First-principles data

## gaseous FeI(CO)3⁺, quintet, cation of: tricarbonyliodoiron
PBE0-D3(BJ)//ωB97X-D3(BJ) results
remark: a ground state's spin is unsure
electronic energy of the triplet relative to the quintet: 0.20 eV